When Al₄InAsSbP₃ (Cm, #8) is calculated with r2SCAN+D3(BJ) (remark: doubtful: it includes the strain energy of another functional's geometry), the mixing enthalpy with respect to Imm2 InAl₄AsSb₄ and Imm2 InAl₄AsP₄ is 32.38 meV/atom.
We ran hybrid DFT (HSE06) on the (100) AlGaIn₃Sb₅ surface (Imm2, #44) (film thickness 4.5 Å) and found that its surface energy γ is 0.39 J/m2.
We ran BEEF-vdW on Ga₂SiO₅ (Cmcm, #63) and found that its conduction-band effective mass is 0.35 m_0.
When a neutral S-on-In antisite defect (site 1 of 3) in Ga₅In₃Se₆S₂ (P3m1, #156) (48-atom simulation cell) is calculated with r2SCAN+D3(BJ), the computed max. energy gap near EF is 0.730 eV and the computed ε(lowest unoccupied) − ε(highest occupied) is 0.000 eV.
We ran HSEsol on the (112̄0) CoO surface (P6₃mc, #186) (film thickness 8.6 Å) (remark: not the ground state) and found that its highest spin moment of any atom is 2.455 μB.
When a two-dimensional structure of HfSSe (C2/m, #12) (5 ML) is calculated with vdW-DF-cx, the electron affinity is 5.28 eV.
We ran SG4 on TaW7 (P-4m2) and found that its volume per atom is 16.2 Å3/atom.
When PdLaMg₂ (Cmcm, #63) is calculated with SOGGA, the volume per atom is 22.9 Å3/atom.
When a neutral Ag-on-Sc antisite defect (4-fold site) in AgSc₆Te₂ (P6̄2m, #189) (27-atom simulation cell) is calculated with HISS, the electronic density of states near the Fermi level (within about 0.4 eV) is 0.625 states/eV per atom.
We ran SevenNet-0 (machine-learned potential) on Co₆USc₃Ge₂ (P3m1, #156) and found that its formation energy is -0.50 eV per atom.
When Ni₄Ru₃CoSi₄ (Pm, #6) is calculated with DFT (PBEsol), the electronic density of states near the Fermi level (within about 0.4 eV) is 0.818 states/eV per atom, the GH is 93.21 GPa, the VRH-averaged elastic modulus E is 249.0 GPa, the highest zone-center phonon frequency of the computed cell is 428.3 1/cm, the mixing enthalpy with respect to Pnma CoNiSi and Pnma RuNiSi is 15.72 meV/atom and the Voigt-Reuss-Hill Poisson ratio ν_VRH is 0.336.
When the (100) surface of Al3P2Sb (Imm2) (12.1 Å film) is calculated with hybrid DFT (HSE06), the surface energy γ is 0.76 J/m2.